First-principles data

## TiN (titanium mononitride) in Fm$\bar{3}$m, (100) cleavage with Hf replacing Ti atoms at the fracture plane, 2.79 Hf/nm² (1 per 4 in-plane primitive cells), charge-neutral cell, cleaved between planes 2.12 Å apart, Ti and N in the outermost layer of both faces
RPBE on rescaled r²SCAN geometries results
remark: not checked against measurements
change in relaxed ideal work of fracture per Hf atom (energy at the new surface minus that in the bulk, negative if embrittling): -0.35 eV
relative change in relaxed W$_{sep}$ vs. the pure crystal: -7.6 %
relaxed cleavage energy (sum over both faces): 1.889 J/m2